| Crystal | Symmetry | System | Functional | Remark | Result | experiment |
|---|---|---|---|---|---|---|
| PdCoRh2Sc4 | R-3m, No. 166 | - | HISS | - | N(E) within ~0.2 eV of E_F 0.480 states/eV per atom | - |
| SnPtTe(100) surface | Pca2_1, No. 29 | 6.5 Å slab | optB88-vdW | - | E_vac − E_F 4.36 eV | - |
| Ni2TiTe3 | P2_1/m, No. 11 | Ti_Ni^0 (8-fold site), 24-atom simulation cell | rVV10 | - | N(E) within ~0.4 eV of E_F 0.681 states/eV per atom | - |
| MgCdZn2O4 | P-42m | neutral Zn vacancy, 32-atom cell, from the pure elements | PET-OMat-S (machine-learned potential) | - | E_f 5.42 eV | - |
| wadsleyite (Mg2SiO4) | Imma, No. 74 | Mn_Si, 1 in every 8 substituted | HISS | doubtful: the cell isn't fully relaxed | calculated widest gap in the density of states around E_F 3.805 eV; calculated highest occupied to lowest unoccupied eigenvalue gap 3.805 eV; total spin magnetic moment of the cell 3 μ_B; largest on-site spin moment 2.525 μ_B | undoped Mg2SiO4 (forsterite, Pnma): band gap = 7.8 eV |
| ZrIn2Se3 | P2_1/m, No. 11 | nanosheet, 2L | HLE17 | - | calculated E_g^dir 0.289 eV | - |
| Sc8Ge3BiTe4 | R-3m, No. 166 | Si_Ge, 1 in every 6 substituted | PBEsol | - | ΔE_sub 0.35 eV | - |
| Bi2O2Se | C2/c | - | r²SCAN | - | calculated E_g^dir 1.694 eV | - |
| Zn2Cd3S2Te3(100) surface | Imm2, No. 44 | 6.4 Å slab | r²SCAN | - | electron affinity χ 3.89 eV | - |
| Fe2HfSr3O9 | P-3m1, No. 164 | Mn_Fe, 1 in every 6 substituted | PBEsol | - | N(E) within ~0.4 eV of E_F 0.271 states/eV per atom; spin polarisation of the electronic states near the Fermi level -34.87 %; total spin magnetic moment of the cell 16.97 μ_B | - |
| Mg3V2O8 | Cmce | H substituting for O (site 1 of 3), 1 in 16 | HSE06 | - | calculated highest occupied to lowest unoccupied eigenvalue gap 2.579 eV; total spin magnetic moment of the cell 1 μ_B; largest on-site spin moment 0.746 μ_B | - |
| TiHfSi | - | thin (101)-oriented layer, thickness: approx. 10 Å, indexing: ordered cell, substitution: Ta for outermost Ti | HSE06 | - | calculated band gap E_g 0.00 eV | - |
| Au5Ta(110) surface | C2/m, No. 12 | 8.3 Å slab | HSE06 | doubtful: it includes the strain energy of another functional's geometry | surface energy γ 1.29 J/m2 | - |
| HgCuAgGeSe4 | I-4, No. 82 | Ag_Ge^0, 32-atom supercell, referenced to the pure elements | PBEsol | - | E_f 1.55 eV | - |
| La3SbO3 | P-1, No. 2 | Ge_Sb, 1 in every 4 substituted | HSE12s | - | calculated highest occupied to lowest unoccupied eigenvalue gap 0.000 eV | - |
| Sn3TiS2Se6 | Cm, No. 8 | - | HSE06+D3 | - | lattice parameter a 14.21 Å; b 3.710 Å; cell parameter along the c axis 12.93 Å; crystallographic density D_x 5.211 g/cm3; mean distance to the closest neighbouring atom 2.593 Å; angle β between the conventional lattice vectors a and c 118.3 deg | - |
| Nb2CSe2 | P-3m1, No. 164 | Nb_i^0, 35-atom simulation cell | r²SCAN+SOC | - | N(E) within ~0.4 eV of E_F 0.418 states/eV per atom | - |
| Fe2B(100) surface | I4/mcm, No. 140 | 10.0 Å slab | PBEsol | - | magnetic moment per atom 1.21 μB/atom | - |
| HfSnSi2O7 | C2, No. 5 | B_Si, x_B = 25% | LDA | - | calculated widest gap in the density of states around E_F 2.147 eV; calculated highest occupied to lowest unoccupied eigenvalue gap 0.000 eV | - |
| NiCo2Rh | P4mm, No. 99 | Co_Ni^0, 32-atom supercell, referenced to the pure elements | SevenNet-0 (machine-learned potential) | - | E_f -0.22 eV | - |
| HgLiFrS2 | I-4m2, No. 119 | - | r²SCAN-L | - | calculated widest gap in the density of states around E_F 1.376 eV; calculated highest occupied to lowest unoccupied eigenvalue gap 1.376 eV | - |
| Mg4CaBa5 | P4/mmm, No. 123 | - | MACE-MPA-0 (machine-learned potential) | - | c44 17.16 GPa; ν (Hill average) 0.214; longitudinal wave velocity of the polycrystalline aggregate 3.171 km/s; v_t (polycrystal) 1.913 km/s; θ_D from elastic constants 179.9 K | - |
| Ga7Pt4Sr3 | P-1, No. 2 | - | HSE03 | - | N(E) within ~0.4 eV of E_F 0.365 states/eV per atom | - |
| SrBaO2 | Cmmm, No. 65 | - | HSE06 | doubtful: two programs disagree under PBEsol | mean distance to the closest neighbouring atom 2.451 Å | - |
| hexagonal GaTe | P63/mmc | In substituting for Ga, 1 in 16 | r²SCAN+D3(BJ) | - | N(E) within ~0.4 eV of E_F 0.020 states/eV per atom | - |
| Al2Ca2O5 | Ima2, No. 46 | Se_Al (4-fold site), 1 in every 8 substituted | mTASK | - | total spin magnetic moment of the cell 1 μ_B; largest on-site spin moment 0.414 μ_B | - |
| Sn6Fe6Ti | P6/mmm, No. 191 | Sb_Sn (site 1 of 3), 1 in every 18 substituted | r²SCAN+rVV10 | not the ground state; doubtful: it includes the strain energy of another functional's geometry | ΔE_sub 0.16 eV | - |
| Al3CoNb2(10-10) surface | P6_3/mmc, No. 194 | 4.4 Å slab | HSE06 | - | calculated band gap E_g 0.00 eV | - |
| AgTiZr | Cm, No. 8 | - | PBEsol | - | V/N 18.5 Å3/atom | - |
| Ni3Cu2Ga | P-3m1 | (10-10) surface, 10.3 Å film | LDA | - | E_vac − E_F 5.04 eV | - |
| Ta4AuSiC2 | P-6m2 | Cu substituting for Au, 1 in 4 | r²SCAN+SOC | - | N(E) within ~0.4 eV of E_F 0.407 states/eV per atom | - |
| Al2Ga3In2N7 | Cm, No. 8 | V_N^0 (next to 3 Ga and 1 In), 42-atom simulation cell | r²SCAN | - | average outward displacement of the defect's nearest neighbors -0.019 Å; maximum host-atom displacement Δr_max 0.351 Å | - |